First-principles data

Task: estimate the PET-MAD-S 1.6 (machine-learned potential) result for PbSi₇C₈ (P3m1, no. 156).
Answer: formation energy 0.01 eV/atom

Task: estimate the optB88-vdW result for GeCSi6 (Cm) (-3.6% biaxial strain in the (100) plane).
Answer: volume 17.9 Å³/atom

Task: estimate the r²SCAN result for the yttrium scandium gallium nitride YSc₂Ga₃N₆ (Cm, no. 8).
Answer: volume 11.3 Å³/atom

Task: estimate the rev-vdW-DF2 result for InPO₃ (R3m, no. 160).
Answer: lowest optical phonon at the zone centre (negative if imaginary) 64.51 cm⁻¹

Task: estimate the HSE06@PBE result for Ga3PAs2 (Imm2).
Answer: calculated band gap 1.34 eV

Task: estimate the PBE result for L12 TaRh₃ (Pm-3m, no. 221) (remark: doubtful).
Answer: density of states within about 0.2 eV of the Fermi level 0.559 states/eV per atom

Q: What does PET-MAD-S 1.6 (machine-learned potential) give for alpha-lithia (+3.6% (110) biaxial strain)?
A: The lowest optical phonon at the zone centre (negative if imaginary) is 363.5 cm⁻¹.

Q: What does PBEsol give for SiWO₅ (Pmma, no. 51)?
A: The volume is 11.5 Å³/atom.